DFT results

Ta2MnFe (P4/mmm) by DFT-r2SCAN -> magnetisation 0.18 T, spin polarisation at Fermi level 61 %
Ca2MgAg2 (P4/mbm) by DFT-r2SCAN -> colour CIELAB (L*) 91, colour CIELAB (a*) -2, colour CIELAB (b*) 7, colour CIELAB (C*) 7